r2SCAN+rVV10 with HSE06 band edges run on hexagonal NbN(10-10)/InGaZnO₄(11-20) Schottky contact (remark: this method failed a lab check: a barrier's change between two metals on one substrate) finished: Schottky barrier height for electrons = 0.623 eV, Schottky barrier height for holes = 2.36 eV
r2SCAN+rVV10 with HSE06 band edges run on Fd-3m Si(110) on C2/m SrBi2O4(100) finished: valence band lineup (Si measured from SrBi₂O₄) = 1.94 eV, conduction band lineup (Si measured from SrBi₂O₄) = -0.473 eV
r2SCAN+rVV10 run on Fe₂B(001)/PaN(100) finished: work per unit area to separate the interface into two free surfaces = 5.06 J m⁻², shortest film–substrate distance = 1.52 angstrom, contact potential across the interface = 2.65 eV
r2SCAN+rVV10 with HSE06 band edges run on Ta₂C(01-11)/Nb₂O₅(100) Schottky contact (remark: this method failed a lab check: a barrier's change between two metals on one substrate) finished: Schottky barrier height for electrons = 0.767 eV, Schottky barrier height for holes = 3.34 eV
r2SCAN+rVV10 with HSE06 band edges run on AlP(110) on a CuGaSe₂(110) substrate finished: valence band lineup (AlP measured from CuGaSe₂) = -0.741 eV, conduction band lineup (AlP measured from CuGaSe₂) = 0.160 eV
r2SCAN+rVV10 run on Fm-3m Th(111) on Pn-3m SiC2N4(111) finished: shortest film–substrate distance = 2.49 angstrom
r2SCAN+rVV10 run on Cu₃AsS₄(010)/hexagonal MoTe₂(0001) finished: work per unit area to separate the interface into two free surfaces = 0.360 J m⁻², shortest film–substrate distance = 2.92 angstrom, interfacial dipole = 0.509 eV
HSE06 with r2SCAN's spin-orbit shift run on bilayer with CF on top of GeSe finished: calculated energy gap of GeSe = 1.82 eV, calculated energy gap of CF = 4.91 eV
r2SCAN run on FeAsTe (space group P2₁/c) finished: total magnetic moment per atom = 0.00 μB per atom
r2SCAN+rVV10 run on Fm-3m Pt(100) on Fm-3m BaO(100) (remark: this method failed a lab check: work of separation) finished: work per unit area to separate the interface into two free surfaces = 1.37 J m⁻²
r2SCAN+rVV10 run on tetragonal ZrO₂(100)/cubic GaN(110) finished: work per unit area to separate the interface into two free surfaces = 1.79 J m⁻², shortest film–substrate distance = 1.88 angstrom, interfacial dipole = -1.06 eV
r2SCAN+rVV10 with HSE06 band edges run on hexagonal MoTe₂(0001) on a cubic HfO₂(111) substrate, lattice match 2 finished: valence band lineup (MoTe₂ measured from HfO₂) = 2.77 eV, conduction band lineup (MoTe₂ measured from HfO₂) = -1.45 eV
r2SCAN run on η2-CuAl, (010) face finished: vacuum work function = 4.74 eV
r2SCAN+rVV10 with HSE06 band edges run on Pt(110)/single-layer WS₂ (remark: this method failed a lab check: a barrier's change between two contacts, against spectra) finished: Schottky barrier height for electrons = 0.994 eV, Schottky barrier height for holes = 1.07 eV
r2SCAN+rVV10 with HSE06 band edges run on NdOBr(001) on a MgGeAs₂(001) substrate, lattice match 2 (remark: 4f levels left out) finished: valence band lineup (NdOBr measured from MgGeAs₂) = -2.60 eV, conduction band lineup (NdOBr measured from MgGeAs₂) = 1.38 eV
r2SCAN+rVV10 run on P63/mmc PtSn(10-10) on P63/mmc PdTe(10-10) finished: work per unit area to separate the interface into two free surfaces = 1.74 J m⁻², shortest film–substrate distance = 2.76 angstrom, contact potential across the interface = -0.471 eV
r2SCAN run on SrGa₂O₄ (space group P2₁/c) finished: total magnetic moment per atom = 0.00 μB per atom
r2SCAN+rVV10 with HSE06 band edges run on K₃OI(100) on a ZnO(10-10) substrate finished: valence band lineup (K₃OI measured from ZnO) = 1.37 eV, conduction band lineup (K₃OI measured from ZnO) = 1.21 eV
r2SCAN+rVV10 run on P4mm PbTiO3(100) on F-43m ZnSe(110) finished: work per unit area to separate the interface into two free surfaces = 0.550 J m⁻², shortest film–substrate distance = 2.00 angstrom, interfacial dipole = -0.499 eV
r2SCAN+rVV10 run on CdO(100)/TiO₂(100) (P4₂/mnm) finished: work per unit area to separate the interface into two free surfaces = 0.763 J m⁻², shortest film–substrate distance = 1.74 angstrom, interfacial dipole = -1.74 eV
r2SCAN+rVV10 run on Ga₄GeO₈(20-1)/MgTe(10-10), lattice match 2 finished: work per unit area to separate the interface into two free surfaces = 0.696 J m⁻², shortest film–substrate distance = 1.96 angstrom, interfacial dipole = 1.09 eV
r2SCAN+rVV10 run on bilayer with BiITe on top of SnSe₂ finished: binding energy E_b = 12.2 meV/Å², interlayer separation = 3.57 angstrom, interfacial dipole = -0.0816 eV
r2SCAN+rVV10 run on Sn(101)/ScS(100) finished: work per unit area to separate the interface into two free surfaces = 0.943 J m⁻², shortest film–substrate distance = 2.96 angstrom, contact potential across the interface = 1.35 eV
r2SCAN+rVV10 run on P63/mmc C(0001) on Fm-3m TiN(100) finished: work per unit area to separate the interface into two free surfaces = 0.592 J m⁻², shortest film–substrate distance = 3.34 angstrom, contact potential across the interface = 1.56 eV